Na2HgGeS4 (I-4) by r²SCAN+rVV10 -> Hg 5d electron count per atom (filled states) 9.9, occupied Hg 5d band center relative to the valence band maximum -5.87 eV, Ge 4s electron count per atom (filled states) 1.2, occupied Ge 4s band center relative to the valence band maximum -9.92 eV, Ge 4p electron count per atom (filled states) 2.2, S 3p electron count per atom (filled states) 4.9
Sr₂Ag₄InBi₃ (P-4m2) by r²SCAN+rVV10 -> Ag 4d electron count per atom (filled states) 9.8, silver 4d band centre (filled states only, Fermi level at zero) -5.01 eV, In 5s electron count per atom (filled states) 1.5, indium 5s band centre (filled states only, Fermi level at zero) -5.28 eV, In 5p electron count per atom (filled states) 2.4, indium 5p band centre (filled states only, Fermi level at zero) -2.56 eV
LiUO2(PO4) (P-1) by DFT-r2SCAN -> O 2p electron count per atom (filled states) 4.8, occupied O 2p band center relative to the valence band maximum -2.56 eV
Zr₂NbZn₆ (P6/mmm) by DFT-r2SCAN -> Zr 4d electron count per atom (filled states) 3.6, zirconium 4d band centre (filled states only, Fermi level at zero) -1.76 eV, Nb 4d electron count per atom (filled states) 4.9, niobium 4d band centre (filled states only, Fermi level at zero) -1.73 eV, Zn 3d electron count per atom (filled states) 9.9, zinc 3d band centre (filled states only, Fermi level at zero) -7.21 eV